Computed values

According to HSE, a (10-10)-oriented ThIrAl surface (P-62m, hexagonal) (t_film = 12.3 Å) has a work function of 2.8 eV.
At the LDA level, MnCo3B2 (Fmm2) shows a density of states within about 0.2 eV of the Fermi level of 0.657 states/eV per atom, a spin polarisation near the Fermi level of 6.83 % and a largest spin moment on one atom of 2.646 μB.
At the r2SCAN+D3(BJ) level, a sheet of Ga2SeS (P2/m) (1 layer) (remark: doubtful) shows a hole mass (harmonic mean over directions) of 3.243 m_e.
At the vdW-DF level, a (010)-oriented film of Y2CuTe (~11 Å thick, indexed on the ordered crystal's axes, outermost Te replaced by S) shows a calculated band gap of 0.0 eV.
At the GGA-PBEsol level, Ta2B (I4/mcm, tetragonal) shows a density of states within about 0.4 eV of the Fermi level of 0.438 states/eV per atom.
According to PET-OMat-S (machine-learned potential), a (110)-oriented Pt2ZnSi2 surface (C2/m, monoclinic) (t_film = 16.5 Å) has a surface energy of 1.2 J/m².
At the HSE level, a (110)-oriented Cu8Al surface (I4/mmm, tetragonal) (t_film = 10.8 Å) shows a calculated band gap of 0.0 eV.
At the HISS level, MnSnSb2O8 (Cmmm, orthorhombic) (remark: not the ground state) shows a largest spin moment on one atom of 4.400 μB.
At the r2SCAN+D3(BJ) level, a neutral Se vacancy (site 3 of 6) in TiHfTaSe6 (P3m1) (36-atom cell) shows a mean outward shift of the defect site's first shell of neighbours of 0.281 Å and a largest shift of a host atom of 0.296 Å.
At the HSE level, a neutral As vacancy defect in Cs3As (P6_3cm, hexagonal) (24-atom supercell, Cs-rich conditions) (remark: doubtful: it includes the strain energy of another functional's geometry) shows a defect formation energy of 1.3 eV.
At the GGA-PBEsol level, Co2AuAgSn4 (C2/m) shows a transverse speed of sound in a polycrystal of 2.119 km/s and an elastic Debye temperature of 264.9 K.
According to HSE12s, Sn substituting for In in Ti2InN (P63/mmc) (1 in 8) has a density of states within about 0.4 eV of the Fermi level of 0.380 states/eV per atom.
According to r²SCAN, the (100) surface of ZrIn2Ga (I4/mmm) (4.1 Å film) has a work function of 3.9 eV.
At the r²SCAN level, Ga substituting for Zn in YSc2Zn (P4/mmm) (1 in 8) shows a density of states within about 0.4 eV of the Fermi level of 1.135 states/eV per atom.
According to MACE-MPA-0 (machine-learned potential), Zr8Al3In (Imm2) has a transverse speed of sound in a polycrystal of 2.907 km/s and an elastic Debye temperature of 350.4 K.
According to GGA-PBEsol, LuTi15Co16 (Fm-3m, cubic) has a density of states within about 0.4 eV of the Fermi level of 1.104 states/eV per atom, a spin polarisation near the Fermi level of 9.17 % and a largest spin moment on one atom of 0.747 μB.